{"compound": "tetragonal LiFe2Ir4Ga", "space_group": "P4/mmm, #123", "system": "neutral V_Fe center", "method": "r2SCAN", "change of the net moment by a vacancy [μB]": -5.6}
{"compound": "ScGe2", "space_group": "Cmcm", "method": "LDA", "shear modulus [GPa]": 69, "Young's modulus [GPa]": 167}
{"compound": "hematite (ferric oxide)", "method": "r2SCAN+U", "free energy of adsorbed OH [eV]": 1.59, "overpotential of oxygen evolution [V]": 1.10, "free energy of the step from OH to O [eV]": 2.33}
{"compound": "tetragonal Sm3Ni4Si4I", "space_group": "I-4m2, #119", "method": "r2SCAN", "energy of formation [eV/atom]": -0.90}
{"compound": "hexagonal Si11C13", "space_group": "P63cm, #185", "method": "HSE06", "computed band gap [eV]": 2.93}
{"compound": "W2MoS6", "space_group": "Cmcm", "method": "DD-r2SCANH with spin-orbit coupling", "computed band gap [eV]": 1.50}
{"compound": "orthorhombic Pr2SiO4Te", "method": "r2SCAN", "shear modulus [GPa]": 54, "Young's modulus [GPa]": 141}
{"compound": "orthorhombic CoRhGe2", "space_group": "Pmn21, #31", "method": "LDA", "bulk modulus [GPa]": 184}
{"compound": "triclinic CsNb4O10", "space_group": "P-1, #2", "method": "r2SCAN", "mean surface energy of the equilibrium shape [J/m²]": 0.32, "share of the equilibrium shape on its main form of face [%]": 65, "flatness of the equilibrium shape": 3.77, "elongation of the equilibrium shape": 1.03, "sphericity of the equilibrium shape": 0.67, "formation energy of a 5 nm particle [eV per atom]": -2.758}
{"compound": "IrPt4Cu7Au2Ga2", "space_group": "P2/m", "method": "r2SCAN", "volume [Å³/atom]": 13.8}
{"compound": "monoclinic Pb2PtSn3O12(010) surface", "space_group": "P2/c, #13", "method": "r2SCAN+rVV10", "ionization energy [eV]": 6.73}
{"compound": "Ti3NbTc4", "space_group": "I4/mmm", "system": "(116) surface", "method": "r2SCAN", "surface energy [J/m2]": 2.92}
{"compound": "Cu6Al19Se32", "space_group": "Cm", "method": "r2SCAN", "volume [Å³/atom]": 23.5}
{"compound": "HfAl2P2Se2", "space_group": "P-3m1", "method": "r2SCAN", "volume [Å³/atom]": 23.6}
{"compound": "trigonal KCr24S36", "space_group": "P-3m1, #164", "method": "r2SCAN", "remark": "the magnetic order is undecided", "largest atomic moment [μB]": 2.73, "magnetisation [T]": 0.33, "size of the spin polarisation at Fermi level [%]": 100, "lead of parallel spins over the best other order [meV per magnetic atom]": -10}
{"compound": "hexagonal Ge3Sb2O9", "space_group": "P63/m, #176", "system": "face: (1 0 0)", "method": "a search for surface states (r2SCAN)", "computed part of the gap that surface states fill [eV]": 1.21, "computed reach of filled surface states into the gap [eV]": 0.72, "computed reach of empty surface states into the gap [eV]": 0.49}
{"compound": "Cr2Ti2O7", "space_group": "P21/c", "method": "r2SCAN+U", "density [g/cm³]": 4.60, "energy above competing phases [meV/atom]": 46}
{"compound": "tetragonal BaZnAl4Si2", "space_group": "P4/mmm, #123", "method": "r2SCAN", "energy above competing phases [meV/atom]": 38, "states at Fermi level [per eV per atom]": 0.21}
{"compound": "tetragonal Ba2OTe", "space_group": "P4/nmm, #129", "method": "HSE06", "energy of formation [eV/atom]": -2.35}
{"compound": "monoclinic Mg2SnSiN4", "space_group": "Pc, #7", "method": "r2SCAN", "net moment [μB/atom]": 0.00}
{"compound": "triclinic MnSc5Nb6O24", "space_group": "P-1, #2", "method": "r2SCAN", "largest atomic moment [μB]": 3.27, "magnetisation [T]": 0.00, "lead of parallel spins over the best other order [meV per magnetic atom]": -1}
{"compound": "triclinic Mg8Mo16O55Te", "space_group": "P1, #1", "method": "HSEsol", "energy of formation [eV/atom]": -2.13}
{"compound": "tetragonal Mn2FeRh4Sb", "space_group": "I4/mmm, #139", "method": "r2SCAN", "density [g/cm³]": 9.88, "energy above competing phases [meV/atom]": 44, "cohesive energy [eV/atom]": 4.84, "states at Fermi level [per eV per atom]": 0.49}
{"compound": "Co7GeSi17", "space_group": "P21/m", "method": "r2SCAN", "bulk modulus [GPa]": 163}
{"compound": "tetragonal Zr2SiO6", "space_group": "I41/a, #88", "method": "r2SCAN", "energy of formation [eV/atom]": -3.44}
{"compound": "triclinic CdBe7Ge8N16", "space_group": "P1, #1", "method": "r2SCANh", "energy of formation [eV/atom]": -0.64}
{"compound": "Na3Sc8Zr3S16", "space_group": "R3m", "method": "r2SCAN", "volume [Å³/atom]": 19.8}
{"compound": "Pt9Al", "space_group": "P-62m", "method": "r2SCAN", "energy of formation [eV/atom]": -0.27}
{"compound": "Pt2Nb14N13", "space_group": "P3m1", "method": "r2SCAN", "energy of formation [eV/atom]": -1.18}
{"compound": "triclinic Cu2Ti8O17", "space_group": "P-1, #2", "method": "r2SCAN+U", "density [g/cm³]": 3.59, "energy above competing phases [meV/atom]": 83}
{"compound": "rhombohedral barium hexafluorohafnate", "space_group": "R-3, #148", "method": "r2SCAN", "shear modulus [GPa]": 26, "Young's modulus [GPa]": 64}
{"compound": "cubic Ca2Pd6B(100) surface", "space_group": "Fm-3m, #225", "method": "PBEsol", "surface energy [J/m2]": 1.59}